With r2SCAN meta-GGA, we obtain for an Au_{i} center in macedonite (TiPbO3) a Bader charge of the Au atom in charge state +3 of 1.02 e and a Bader charge of the Au atom in charge state +1 of 0.33 e.
With r2SCAN meta-GGA, we obtain for interstitial Au in cubic La2O3 (Ia-3) (remark: the guest may have taken a host atom's site) a Bader charge of the Au atom in charge state -1 of -0.66 e.